Calculated properties

Crystal, Symmetry, Case, Functional, Remark, Result
bare Cu(111), -, "(cyclopentadienyl)tris(dimethylamido)hafnium adsorbed on a full inhibitor layer of pyridine (bound by pyridine → C5H4N* + ½ H2; 4.7 per nm²), less one molecule per cell,, 1.48 nm² cell", r2SCAN+rVV10, not checked against measurements, molecular adsorption energy (negative if bound) -0.92 eV
the gas-phase dissociation ZnCl(OEt) → ZnCl + OEt, -, -, PBE0-D3(BJ)//ωB97X-D3(BJ), not checked against measurements; a structure keeps a stray imaginary mode, bond dissociation energy at 0 K 3.28 eV
Cp overlayer on the (10-11) face of ruthenium, -, slab area 0.93 × 10⁻¹⁴ cm² per cell, rev-vdW-DF2, not checked against measurements, "mean formation energy per adsorbate (1.1 per nm², against CH4(g) and H2(g)) 3.27 eV; mean formation energy per adsorbate (2.2 per nm², against CH4(g) and H2(g)) 3.42 eV; mean formation energy per adsorbate (3.2 per nm², against CH4(g) and H2(g)) 3.64 eV"
InGaZnO₄ in a low-density amorphous state at 4.75 g/cm³, -, "O atom (bonded to 2 Ga and 1 Zn at 1.81 to 1.93 Å), quenched sample no. 4, free of defects", LAK on r2SCAN geometries, such values missed their lab check; a learned potential made the glass, quadrupole coupling C_Q of ¹⁷O 4.00 MHz
"HF-treated TiO₂ anatase (101) (bare before treatment, 1.7 HF/nm² adsorbed)", -, "periodic surface cell, 1.16 nm² in area", r2SCAN+rVV10, -, mean Bader charge (added F bonded to 1 Ti) -0.64 e; mean F-Ti bond length (added F bonded to 1 Ti) 1.790 Å
"hydrogenated amorphous silicon nitride (a-SiN:H, 20 at.% H, Si₄₄N₆₂H₂₆ supercell)", -, "reaction Si-H + HF → Si-F + H2 of one molecule with one Si-H bond, at one 1.49 Å bond picked for a low product, with the attacked Si bonded to 1 H and 3 N, and the leaving H to 1 Si, with the molecule beside it, before it reacts", r2SCAN+rVV10, the glass is a bond-switching model, distance from the attacked Si to the leaving H 1.48 Å; distance from the attacked Si to the molecule's F 3.12 Å; distance from the molecule's F to the transferred H 0.99 Å; distance from the leaving H to the transferred H 2.46 Å
polar o-phase (Pca21) HfO₂ (001) film with 12 layers of metal ions and vacuum on both sides, -, "2 adsorbed H₂O per face in a 26 Å² cell, negative face given 1 H⁺ taken from the positive face, polar direction c", r2SCAN+rVV10, not checked against measurements; sensitive to the arrangement of H, vacuum level at the polarization's positive face minus that at its negative face 1.28 eV
isolated neutral Ga–Cs atom pair, -, "lowest-energy state found, zero impact parameter, as a function of c.m. collision energy", scalar-relativistic CCSD(T), not checked against measurements, distance of closest approach (at 1000 eV) 0.659 Å; distance of closest approach (at 3000 eV) 0.4668 Å
"monoclinic HfO₂, space group P21/c, doped with iron (6.25% of cation sites) and containing 1.56% compensating oxygen vacancies", -, "no applied stress, one SQS realization with cell contents Hf₃₀Fe₂O₆₃", r2SCAN+rVV10, -, mean Bader charge of Fe 1.86 e; mean Bader charge of Hf 2.72 e; mean Bader charge of O -1.35 e
"initially bare Si(100), with buckled dimers (p(2×2)), after adsorbing 3.4 HF per nm²", -, "reaction HF(g) → HF(surface, split or whole), 1.18 nm² cell", HSE06//r2SCAN+rVV10, r2SCAN+rVV10 missed its lab check on metals, mean reaction energy (from zero up to this coverage) -3.00 eV; mean reaction energy (from 1.7 per nm² up to this coverage) -3.03 eV
SiO adsorbed on Mo(110) already carrying 16.9 Si adatoms per square nanometre, -, slab area 1.12 × 10⁻¹⁴ cm² per cell, rev-vdW-DF2, this method missed its lab check on clean surfaces, adsorption energy (negative if bound) -2.07 eV; change in adsorption energy from the clean surface (positive if weaker) 1.27 eV
an N dangling bond (backed by three Ga) near the interface of Si3N4 on the polar faces of GaN, -, "1.1 Å into the GaN from interface 2, the N face, (000-1), of GaN against Si3N4", HSE06 hybrid DFT, one site in one model, "net spin moment (charge state -1) 0.00 μB; length of the N atom's shortest bond, to Ga (charge state -1) 1.842 Å; intrinsic atomic orbital (IAO) charge of the N atom (charge state -1) -0.93 e"
the fcc Rh(111) / Mo-terminated A15 Mo3Si(001) junction, -, "listed from the bottom up, matched at 15:4 surface cells, strained by up to 1.4%, each crystal's close-packed rows turned from the last one's by 14°", LAK + Landauer transport, the same calculation in r2SCAN missed its lab check on sharp joins of pure metals; an idealized interface; may not be converged, specific resistance 1.35 fΩ m²; mean electron reflection probability (incident from the lower Rh) 79.5 %; mean electron reflection probability (incident from the upper Mo3Si) 43.8 %; Landauer conductance per area 0.4572 ×10¹⁵ S/m²
TiSi2, Fddd, "C54 structure, axes b < a < c, in shear on (001) along [100], other stresses relaxed", RPBE, -, true shear stress (at 1.4% shear strain) 0.98 GPa; true shear stress (at 3.5% shear strain) 2.48 GPa; true shear stress (at 7% shear strain) 5.07 GPa; true shear stress (at 10.5% shear strain) 7.68 GPa; true shear stress (at 14% shear strain) 10.0 GPa; true shear stress (at 17.5% shear strain) 12.0 GPa
Ta, Im-3m, "free-standing 1.17 nm thick (110) film, 5 atomic layers, 300 K, current along [001]", PBEsol + non-self-consistent spin-orbit coupling on rescaled r2SCAN geometries, not checked against measurements, ballistic conductance per width (Fermi level shifted by -0.2 eV) 27.1 G₀/nm; ballistic conductance per width (Fermi level shifted by -0.1 eV) 25.1 G₀/nm; ballistic conductance per width (Fermi level shifted by +0.1 eV) 23.1 G₀/nm; ballistic conductance per width (Fermi level shifted by +0.2 eV) 22.4 G₀/nm
BPSG dielectric containing three boron and two phosphorus atoms per 14 silicon atoms (represented by Si₂₈B₆P₄O₇₅), -, "reaction B-O + H2O → B-OH + H-O of one molecule with one B-O bond, at one 1.36 Å bond of the attacked BO3 unit, selected for low transition-state energy, the leaving O bridging 1 B and 1 Si at an angle of 160°", rev-vdW-DF2 on r2SCAN+rVV10 geometries, the same calculation in r2SCAN+rVV10 missed its lab check on reaction energies; the glass is a bond-switching model, "reaction energy (from the free gas and the empty glass, negative if favourable) -0.56 eV"
Ge (germanium), -, "Sb–vacancy pair (E center), overall spin moment 2 μB when the defect charge is -1, 1 μB when it is -2", HISS, "the spin is unsure; from an extrapolated curve; such barriers missed their lab check, and real ones can be far lower", classical capture barrier from the configuration-coordinate curves (electron capture at charge -1) 0.27 eV; classical capture barrier from the configuration-coordinate curves (hole capture at charge -2) 0.52 eV
interstitial O at the coincidence interface of B20 CoSi(001) with two sheets of graphene, -, "area per solute 0.77 nm², commensurate at 4:15 surface cells, twist angle of 15°, in-plane strains of 0.8% and -3% in the graphene", r2SCAN+rVV10, "the same calculation in r2SCAN missed its lab check; an idealized interface, with no sites tried inside the graphene; may not be fully relaxed; the host has moments that may be an artifact; the interface was relaxed in a higher electronic state", Rice-Wang change in the work of separation per solute atom (negative if embrittling) (solute on the CoSi fracture surface) -0.29 eV; change in the work of separation per area (solute on the CoSi fracture surface) -0.06 J/m²
reaction Al(N(CH3)2)(EtCp)* → Al(EtCp)* + N(CH3)2* on Al/Ir-terminated IrAl(110), -, -, rev-vdW-DF2, "this method missed its lab check; the barrier may be far too high, as the path may not begin at the reactant's lowest pose", activation barrier from the adsorbed reactant 1.06 eV
"TiN(111), with a full layer of O in the places of the next N, and H on one O in three", -, "reaction [C5H13O2Si]* + Ru(tmm)(CO)3 → [C5H13O2Si]Ru(tmm)(CO)2* + CO (Ru(tmm)(CO)3 = tricarbonyl(trimethylenemethane)ruthenium) at a full inhibitor layer of trimethoxy(propyl)silane (bound by Si(nPr)(OMe)3 + H* → SiC5H13O2* + CH4O; 1.8 per nm²), less one molecule per cell,, 1.62 nm² cell, gas at 10 Pa", transition-state theory on optB88-vdW//r2SCAN+rVV10, not checked against measurements; with estimated vibrations, "log10 of the net rate per site in s⁻¹, ignoring competing reactions (150 °C) -10.7; log10 of the net rate per site in s⁻¹, ignoring competing reactions (250 °C) -8.7; log10 of the net rate per site in s⁻¹, ignoring competing reactions (350 °C) -7.4"
Cl atom loss from gaseous Si(SiH₃)Cl₂ to form Si(SiH₃)Cl, -, -, PBE0-D3(BJ)//ωB97X-D3(BJ), not checked against measurements, bond dissociation energy at 0 K 3.73 eV
reaction Rh(acac)(cod)* → Rh(CH3C(O)CHC(CH2)O)(cod)* + H* on Rh(111) precovered with 3.8 NH per nm², -, "1.57 nm² cell, acac: acetylacetonate, cod: 1,5-cyclooctadiene", optB88-vdW//rev-vdW-DF2, "the same calculation in rev-vdW-DF2 missed its lab check on clean surfaces' barriers; the barrier may be too high, as the path starts above the reactants' lowest state; any barrier to entering the layer is left out", energy of the transition state relative to the gas-phase reactant -1.18 eV
"SiO₂ (amorphous, densified)", -, "one Cl2 molecule, transition state with closest guest–host pair Cl···O at 2.65 Å, in one cell's bottleneck, bounded by a ring of 8 Si plus 8 O and centred 2.12 Å from the nearest atom of the glass without the guest", r2SCAN+rVV10, "the glass is a bond-switching model; for the intact gas, which may also react with the glass; a lower path may be missing", Bader charge of the molecule -0.01 e; bond length in the molecule 1.954 Å; largest displacement of an atom of the glass 0.93 Å; strain energy of the glass 2.20 eV
bond scission in adsorbed SiHCl yielding SiCl* + H* on the Ni/Si termination of NiSi(010) (Miller indices for b < a < c), -, -, RPBE//rev-vdW-DF2, the saddle has no imaginary mode on a rigid slab, activation barrier from the adsorbed reactant 0.30 eV